formula, symmetry, system, functional, remark, mean outward relaxation of the nearest neighbours around the defect [Å], max. displacement of host atoms [Å]
HfPt9Sn2, P4/mmm, "neutral Hf-on-Pt antisite (site 2 of 4), 24-atom cell", r²SCAN, -, 0.017, 0.188
NbSn3TiS10, "P3m1, trigonal", "neutral vacancy on the sulfur sublattice (site 8 of 10), 45-atom cell", r²SCAN+D3(BJ), -, 0.362, 0.386
Mo2TaS3Se3, "Cm, monoclinic", "neutral vacancy on the selenium sublattice (site 2 of 3), 27-atom cell", r²SCAN+D3(BJ), -, -0.026, 0.084
CoV15, "Cmmm, orthorhombic", "neutral vacancy on the vanadium sublattice (site 4 of 7), 32-atom cell", r²SCAN, -, -0.112, 0.130
Cr3KS5, "C2/m, monoclinic", "neutral vacancy on the sulfur sublattice (site 4 of 5), 36-atom cell", r²SCAN, not the ground state, 0.139, 0.173
Rh2RuYC, "P4/mmm, tetragonal", "neutral ruthenium-on-rhodium antisite defect, 30-atom cell", r²SCAN, -, -0.007, 0.081
CrSeBr, "P3m1, trigonal", "neutral vacancy on the selenium sublattice, 27-atom cell", r²SCAN+rVV10, -, 0.124, 0.124
ZrMg2O4, "Fd-3m, cubic", "neutral vacancy on the oxygen sublattice, 28-atom cell", r²SCAN, -, 0.050, 0.105
In2GaAlP4, Pc, "neutral In-on-P antisite (next to 1 Al, 2 Ga and 1 In), 32-atom cell", r²SCAN, -, 0.205, 0.292
GaB5P6, "Cm, monoclinic", "neutral boron-on-phosphorus antisite defect (site 3 of 6), 24-atom cell", r²SCAN, -, -0.142, 0.176
FeNiB, Pmma, "neutral B vacancy (next to 3 Fe and 6 Ni), 36-atom cell", r²SCAN, -, -0.026, 0.072
Sc5Si2Sb, "Fmmm, orthorhombic", "neutral silicon-on-antimony antisite defect, 32-atom cell", r²SCAN, -, -0.078, 0.088
AlNb3C2N2, "P3m1, trigonal", "neutral vacancy on the nitrogen sublattice (next to 3 Al and 1 Nb), 32-atom cell", r²SCAN, -, -0.018, 0.128
PdRh3Ba2Sb4, "P-4m2, tetragonal", "neutral antimony-on-rhodium antisite defect (5-fold site), 30-atom cell", r²SCAN, -, 0.259, 0.503
MnMo5Nb6, "Immm, orthorhombic", "neutral vacancy on the molybdenum sublattice (site 3 of 3), 24-atom cell", r²SCAN, -, -0.048, 0.069
Pt9Mn2Hf, "P4/mmm, tetragonal", "neutral vacancy on the manganese sublattice, 24-atom cell", r²SCAN, -, -0.029, 0.076
Pd9WMg2, "P4/mmm, tetragonal", "neutral tungsten-on-magnesium antisite defect, 48-atom cell", r²SCAN, -, -0.052, 0.083
ZnFeTi4, "P4/mmm, tetragonal", "neutral vacancy on the titanium sublattice (13-fold site), 24-atom cell", r²SCAN, -, -0.005, 0.172
NbMo5PtAg, Pmm2, "neutral Mo-on-Ag antisite, 32-atom cell", r²SCAN, -, -0.021, 0.057
YIrPtSi2, P4/nmm, "neutral Si vacancy (5-fold site), 40-atom cell", r²SCAN, -, 0.029, 0.215
Sn5S6Se4, P3m1, "neutral Sn vacancy (site 2 of 5), 45-atom cell", r²SCAN+D3(BJ), -, -0.241, 1.974
Cu5Pt5Y2, "Pmmm, orthorhombic", "neutral copper-on-yttrium antisite defect (18-fold site), 24-atom cell", r²SCAN, -, -0.020, 0.223
AlGa2N3, "P-4m2, tetragonal", "neutral vacancy on the nitrogen sublattice (site 1 of 3), 48-atom cell", r²SCAN, -, -0.065, 0.075
Sc6As2Te3Se, "C2/m, monoclinic", "neutral vacancy on the scandium sublattice (next to 1 As, 2 Se and 3 Te), 36-atom cell", r²SCAN, -, 0.008, 0.098